With MACE-MPA-0 (machine-learned potential), we obtain for Pt₃Pd₃GeSi₂ in P-6 a compression modulus of 184 GPa. With MACE-MPA-0 (machine-learned potential), we obtain for ZnPtZr₂ in P4mm a compression modulus of 126 GPa. With PBE, we obtain for MoTiNa₂O₆ in P4/mmm a compression modulus of 169 GPa. With PET-MAD-S 1.6 (machine-learned potential), we obtain for Al₉ScLu₂ in P-3m1 a compression modulus of 76 GPa. With RPBE+D3, we obtain for zinc-blende BiGa a compression modulus of 38 GPa. Calculations on GaHg₂AgO₄ in P2/m with MACE-MPA-0 (machine-learned potential) yield a compression modulus of 80 GPa. With PBE, we obtain for ordered CdSe₀.₅Te₀.₅ in R3m (on the lattice of Hg2SeTe) a compression modulus of 35 GPa. Calculations on Hf₂LaKO₆ in Fm-3m with MACE-MPA-0 (machine-learned potential) yield a compression modulus of 166 GPa. With PET-OMAD-S (machine-learned potential), we obtain for ordered W₀.₃₇₅Mo₀.₆₂₅N in P-6m2 a compression modulus of 354 GPa. Calculations on CuRuNb₂ in P4/mmm with PET-OMat-S (machine-learned potential) yield a compression modulus of 189 GPa. Calculations on In₂CaAsP in P6₃mc with SevenNet-0 (machine-learned potential) yield a compression modulus of 51 GPa. Calculations on K in Fm-3m with r2SCAN+D4 yield a compression modulus of 4 GPa. Measurements on K (Im-3m) find a bulk modulus of 3.2 GPa (isothermal).